| crystal | space group | system | method | remark | result |
|---|---|---|---|---|---|
| Zr3Ti3Ge2P | P-62m | - | BEEF-vdW | - | density of states within about 0.2 eV of the Fermi level 0.377 states/eV per atom |
| tetragonal Al5CuHf | P4/mmm, tetragonal | - | HSE06 | - | calculated band gap 0.00 eV |
| cubic ordered ZrGe0.25Sn0.75 | P-43m, cubic | - | PET-OMat-S (machine-learned potential) | - | lowest optical phonon at the zone centre (negative if imaginary) -40.86 cm⁻¹ |
| tetragonal GeSiTa2Zr2 | P4mm, tetragonal | - | PBEsol | without LO-TO splitting | top optical phonon 380 cm-1 |
| triclinic Ag3CuIn2 | P1, triclinic | - | r²SCAN | - | mean distance from Cu to its 12 nearest neighbours 2.931 Å |
| trigonal BiCsHY | P3m1, trigonal | - | r²SCAN | doubtful | hole mass (harmonic mean over directions) 1.170 m_e |
| monoclinic Br2PtS | P2_1/m, monoclinic | (100)-plane biaxial strain: +1% | r2SCAN+rVV10 | - | longest distance from Pt to its first shell of neighbours 2.502 Å; strain normal to the (100) plane -1.213 % |
| Ni3InSn2 | P6/mmm | +3% biaxial strain in the (0001) plane, other dimensions held | r²SCAN | - | lowest optical phonon at the zone centre (negative if imaginary) 87.45 cm⁻¹ |
| orthorhombic AsRhTe | Pca2_1, orthorhombic | - | PBEsol | - | transverse speed of sound in a polycrystal 3.042 km/s; elastic Debye temperature 374.1 K |
| double perovskite Ba2HoO6Sb | - | (001)-plane biaxial strain: -4.5% | PBEsol | not the ground state | largest spin moment on one atom 3.843 μB; mean in-plane stress, positive in tension -18.80 GPa |
| tetragonal Ru2Si3 | I4/mmm, tetragonal | - | LDA | - | density of states within about 0.2 eV of the Fermi level 0.958 states/eV per atom; largest spin moment on one atom 0.000 μB |
| CuAl2-type Ta2Ni | I4/mcm | +2% biaxial strain in the (100) plane | r²SCAN | - | lowest optical phonon at the zone centre (negative if imaginary) 79.36 cm⁻¹ |